Simulation summary

## short-circuited TiN(111)/Hf0.5Zr0.5O2(001)/TiN(111) capacitor with a polar Pca2_1 film and Ti-terminated electrodes, 8 cation planes thick, ordered alloy, rock-salt TiN strained to fit the film, abrupt single-domain model, polarization counted from cubic fluorite, with Al in place of the metal of the electrode's first plane at its top interface, at the bottom electrode
PBEsol on r2SCAN+rVV10 geometries results
remark: the same calculation in r2SCAN+rVV10 missed its lab check; electrons in the film probably pin an interface's barrier; includes any change in the interface's bonding
change in electron Schottky barrier height on polarization reversal (P away from minus toward the electrode): 0.52 eV

## (001)-oriented polar orthorhombic Hf0.5Zr0.5O2 (space group Pca2_1) between short-circuited (110)-oriented molybdenum electrodes, 8 cation planes thick, ordered alloy, bcc Mo strained to fit the film, abrupt single-domain model, polarization counted from cubic fluorite, with 1/2 F added for each outermost cation at its top interface, at the bottom electrode
PBEsol with a finer k-mesh on r2SCAN+rVV10 geometries results
remark: the same calculation in r2SCAN+rVV10 missed its lab check; includes any change in the interface's bonding
change in electron Schottky barrier height on polarization reversal (P away from minus toward the electrode): -0.01 eV